Computed values

compound; functional; remark; result
MgMoN2 (0001)/hexagonal BN (0001) heterojunction; r²SCAN+rVV10 with HSE06 band edges; -; "valence band step from BN to MgMoN2 4.94 eV; conduction band step from BN to MgMoN2 0.71 eV"
crystalline Hf/a-ZrO2; r2SCAN; a learned potential made the glass; "separated-electrode WF 4.220 eV; unrelaxed W_sep 4.746 J/m^2"
Pnma PtGe(101) on R-3c Al2O3(01-12); r²SCAN+rVV10; this method failed a lab check: work of separation; W_sep 1.08 J/m^2
PbTe (110)/cubic LaAlO3 (110) heterojunction; r²SCAN+rVV10 with HSE06 band edges; -; valence band step from LaAlO3 to PbTe 2.76 eV
SeO2 (100)/SrCaSn (001) heterojunction; r²SCAN+rVV10 with HSE06 band edges; -; "valence band step from SrCaSn to SeO2 -2.81 eV; conduction band step from SrCaSn to SeO2 1.59 eV"
1L-HfS2 on a PdTe2 electrode; r²SCAN+rVV10 with HSE06 band edges; this method failed a lab check: a barrier's change between two contacts, against spectra; "Ec − EF at the interface 0.289 eV; EF − Ev at the interface 1.764 eV"
Nb on CdS (000-1); r2SCAN; -; interfacial energy γ -0.49 J/m^2
Ga (010)/ZrO2 (001) (tetragonal zirconia structure); r²SCAN+rVV10; this method failed a lab check: a work of adhesion's change between two substrates; "W_sep 0.94 J/m^2; work of adhesion (lesser of the work of separation and twice the metal surface energy) 0.94 J/m^2; equilibrium contact angle 107 deg"
HfTe3 (001) on top of AlF3 (11-20); r²SCAN+rVV10 with HSE06 band edges; this method failed a lab check: a barrier's change between two metals on one substrate; "Ec − EF at the interface 2.10 eV; EF − Ev at the interface 8.64 eV"
Y5Si3 on 6H-SiC(000-1); r2SCAN; -; interfacial energy γ 1.48 J/m^2
Fm-3m Ag(100) on Cmcm BaZnOS(010); r²SCAN+rVV10; this method failed a lab check: work of separation; W_sep 0.78 J/m^2
I-42d ZnSnSb2(110) on P-4m2 HgCdTe2(112) [zincblende (110)], fit 4; r²SCAN+rVV10; -; "W_sep 0.92 J/m^2; minimum atom–atom separation across the interface 2.66 angstrom; interfacial dipole shift -0.06 eV"
Pd3Sn on 6H-SiC(0001); r²SCAN with HSE06 band edges; this method failed its lab check; "Ec − EF at the interface 1.21 eV; EF − Ev at the interface 1.70 eV"
RhO2 on Si (110); r²SCAN with HSE06 band edges; this method failed its lab check; "Ec − EF at the interface 0.68 eV; EF − Ev at the interface 0.44 eV"
Cu6Sn5 (100)/orthorhombic BaTiO3 (010) interface; r²SCAN+rVV10; this method failed a lab check: work of separation; W_sep 0.75 J/m^2
YSi (001)/Sc2O3 (110) interface; r²SCAN+rVV10; this method failed a lab check: work of separation; W_sep 1.25 J/m^2